Simulation summary

With PET-MAD-S 1.6 (machine-learned potential), we obtain for ordered In0.5Al0.5Ag3 (P4/mmm) a volume per atom of 17.6 A^3/atom.

With MACE-MPA-0 (machine-learned potential), we obtain for MnCoTe (F-43m) a volume per atom of 17.0 A^3/atom.